Pca2_1 ZrO<sub>2</sub> (111) slab in vacuum (5 cation layers), c as the polar axis, biaxial strain of -1.5%, no adsorbates; r2SCAN+rVV10 (remark: not checked against measurements); spacing between cation layers 1 and 2 (counted from the polarization's positive face) 3.019 Å; spacing between cation layers 2 and 3 (counted from the polarization's positive face) 3.030 Å; spacing between cation layers 3 and 4 (counted from the polarization's positive face) 3.032 Å; spacing between cation layers 4 and 5 (counted from the polarization's positive face) 3.017 Å
Pca2_1 Hf<sub>0.5</sub>Zr<sub>0.5</sub>O<sub>2</sub> (101) slab in vacuum (4 cation layers), polar c axis, alternating Hf/Zr planes, 1 × (F⁻ added to the positive face, O → F on the negative face) per 37 Å² surface cell; r2SCAN+rVV10 (remark: not checked against measurements); spacing between cation layers 1 and 2 (counted from the polarization's positive face) 1.609 Å; spacing between cation layers 2 and 3 (counted from the polarization's positive face) 1.972 Å; spacing between cation layers 3 and 4 (counted from the polarization's positive face) 1.573 Å
a free-standing (110) film of 8 cation layers cut from monoclinic (P21/c) HfO2, with 1 NH3 taken up on each face per 38 Å² cell; r2SCAN+rVV10 (remark: not checked against measurements); spacing between cation layers 1 and 2 (counted from the surface, mean of both faces) 1.267 Å; spacing between cation layers 2 and 3 (counted from the surface, mean of both faces) 2.247 Å; spacing between cation layers 3 and 4 (counted from the surface, mean of both faces) 1.430 Å; spacing between cation layers 4 and 5 (counted from the surface, mean of both faces) 2.161 Å